Computed values

ZrMo2O8 in P-31c
functional: HSE06 hybrid DFT
computed minimum direct band gap: 4.58 eV

zinc pyroarsenate in C2/m
functional: r2SCAN meta-GGA
computed minimum direct band gap: 3.26 eV

ordered inverse spinel dimagnesium titanate
functional: r²SCANh
computed minimum direct band gap: 4.94 eV
D_calc: 3.58 g cm⁻³
energy relative to the most stable decomposition products: 5 meV/atom
measured: density 3.52 g/cm³ (tetragonal)

F₃NaPd in Pnma
functional: HSE06 hybrid DFT
computed minimum direct band gap: 3.85 eV